Calculated properties

1. Hf4VSSe9 (P3m1): r²SCAN+D3(BJ) formation energy -1.4 eV/atom
2. Ta2Sn3Te10 (P-3m1): rev-vdW-DF2 density of states within about 0.4 eV of the Fermi level 0.645 states/eV per atom